Computed values

Calculations on Ca on In's site in zinc-blende InP (space group F-43m) (charge -1) with r²SCAN yield a d(Ca–P) for the 4 closest P atoms of 2.73 Å and a radial force constant kr between Ca and each of its 4 nearest P neighbours of 4.8 eV/Å².